| Compound | Symmetry | System | Theory | Remark | Result |
|---|---|---|---|---|---|
| ordered Mg₀.₅Cd₀.₅Te₀.₇₅Se₀.₂₅ | Cm | - | r2SCAN+rVV10 | - | elastic shear modulus 14 GPa; Young's modulus E 38 GPa |
| CaCuIn3 | Pnma | interstitial H | r2SCAN | - | binding energy of a single interstitial H atom -0.09 eV; relaxation volume of one H interstitial 1.5 Å^3; ΔM_tot of the cell on adding one H atom 0.00 Bohr magnetons |
| VBO4 | I-4 | - | r2SCAN+rVV10 | - | volume 13.2 Å3/atom |
| Mo₂BC | Cmcm | (010)-oriented surface | the study of adsorption in BEEF-vdW (on RPBE's structures) | - | standard deviation of the hydrogen adsorption energy over the BEEF-vdW ensemble 0.09 eV; standard deviation of the nitrogen adsorption energy over the BEEF-vdW ensemble 0.12 eV; Bayesian error estimate (BEEF-vdW) for the difference in hydrogen and nitrogen adsorption energies 0.12 eV |
| Ba₂Ni₂Zn | R3̄m | (0001)-oriented surface | r2SCAN | - | WF 2.53 eV |
| Ba₈Zr₇VO₂₄ | I4/mmm | - | r2SCAN0 | - | heat of formation -3.58 eV/atom |
| Fe₄Co₅ | I4/mmm | (301)-oriented surface, slab: large | RPBE | - | DFT (RPBE) adsorption energy for H* -0.42 eV; DFT (RPBE) adsorption energy for S* -1.99 eV; hydrogen adsorption energy minus sulfur adsorption energy calculated with the RPBE functional 1.57 eV |
| Ba₈CrRh₇F₄₀ | P1̄ | (101̄)-oriented surface | r2SCAN | may be polar | E_surf 0.50 J/m2 |